Simulation summary

hydroxylated m-ZrO$_2$($\bar{1}$11) with 4.5 × 10¹⁴ bridging OH/cm², reaction O-H* + HfCl4 → O-HfCl3* + HCl at a full inhibitor layer of butanal (bound by butanal + H* → C4H9O*; 3.0 per nm²), in-plane cell area 1.33 nm², pressure of the gas 10 Pa
functional: transition-state theory on rev-vdW-DF2//r2SCAN+rVV10
remark: not checked against measurements; a lower path may exist; from a constrained structure, not a true saddle; the top may be a constrained point on the way into the layer; with estimated vibrations
log10 of the rate constant from the adsorbed state in s⁻¹ at 250 °C: 0.6

monoclinic HfO$_2$ (P2$_1$/c), Ir at an interstitial site (Ir$_\text{i}$), most favourable atomic arrangement for each defect charge
functional: HSE06
remark: the supercell may bias an open shell's anisotropy; not checked against measurements
formation energy change ΔE$_{form}$ at the VBM for defect charge +2 and a -1.5% hydrostatic change in cell volume: 188 meV
formation energy change ΔE$_{form}$ at the VBM for defect charge +2 and a +1.5% hydrostatic change in cell volume: -212 meV
strain-induced shift in formation energy under -2% in-plane biaxial strain on (001), q = +2, E$_F$ = E$_{VBM}$: 304 meV
strain-induced shift in formation energy under +2% in-plane biaxial strain on (001), q = +2, E$_F$ = E$_{VBM}$: -352 meV
formation energy change ΔE$_{form}$ at the VBM for defect charge +2 (uniaxial stress ∥ [100], -1% strain): 40 meV
formation energy change ΔE$_{form}$ at the VBM for defect charge +2 (uniaxial stress ∥ [100], +1% strain): -46 meV

gas-phase silylation reaction VOCl$_3$ + SiH$_4$ → VO(SiH$_3$)Cl$_2$ + HCl
functional: ωB97X-D3(BJ)
remark: a species has a lower, rearranged form
V-Si bond length in the first product (bond formed by the reaction): 2.45 Å
BO_Mayer(V–Si) of the new bond in product 1: 0.90
partial atomic charge (Hirshfeld) on V in product 1: 0.38 e

Cu segregant at the Ti-terminated Rh(111)/TiN(111) coincidence interface, one impurity atom per 1.00 nm², near-coincidence match of 16:13 surface cells, in-plane rotation 13.9°, misfit accommodated by straining TiN -0.4% and -0.4%
functional: r2SCAN
remark: not checked against measurements; an idealized interface, with no sites tried inside the TiN
min E$_{seg}$ vs. substitutional solute in bulk Rh (E$_{seg}$ < 0: segregation favored): -0.20 eV

silicon dangling bond with one oxygen and two silicon neighbors close to the interface of a HfO$_2$/SiO$_2$ bilayer on Si(001) (model 2), 0.5 Å into the Si from interface 1, the upper (001) face of Si against SiO2, total charge +1, reaction: Si-H + H on an anion → bare Si + H2
functional: HISS + transition-state theory with a kT/h prefactor
remark: one path at one site in one model; the same calculation in HSE06 missed its lab check
log10 of the ZPE-corrected reverse rate constant in s⁻¹ at 125 °C: 2.1
log10 of the ZPE-corrected reverse rate constant in s⁻¹ at 400 °C: 6.8

Au (Fm$\bar{3}$m), suspended 1.32 nm diameter [100]-oriented nanowire, 32 atoms/cell, 300 K, I ∥ wire axis
functional: PBEsol on rescaled r2SCAN geometries
remark: not checked against measurements
Sharvin conductance: 13.3 G₀
ballistic Landauer conductance per cross-sectional area G/A: 0.774 ×10¹⁵ S/m²
per-area ballistic conductance ratio (G/A)/(G/A)_bulk: 0.876
σ/σ$_{bulk}$ (same constant τ): 0.700

amorphous InGaZnO$_4$ cooled from the melt at 270 K/ps, Zn atom (bonded to 4 O; 3.11 Å from the defect) at interstitial H (charge -1; as H on metal; nearest metals Ga at 1.6 Å, Zn at 3.0 Å, In at 3.0 Å, Zn at 3.1 Å and Ga at 3.2 Å)
functional: LAK on r2SCAN geometries
remark: such values missed their lab check; a learned potential made the glass; usually not the lowest form at this charge; includes a lasting rearrangement of the glass
⁶⁷Zn NQCC (C_Q): 33.6 MHz

C11b MoSi$_2$ bicrystal with Ag-for-Mo substitution at its (112)[1$\bar{1}$0] symmetric tilt boundary, solute coverage 4.89 atoms/nm²
functional: r2SCAN
remark: the solute changed the boundary's structure
minimum Ag-Si distance: 2.54 Å
minimum Ag-Mo distance: 3.05 Å
Bader charge of the Ag solute: -0.12 e
extra boundary-normal displacement of the grains compared with the clean boundary (positive = expansion): 0.47 Å